Simulation summary

## ordered CoAl0.5Ga0.5 [P4/mmm]
DFT (LDA) results
volume: 11.0 Å³ per atom

## HgZnSeTe [P3m1]
DFT-PBEsol results
volume: 28.3 Å³ per atom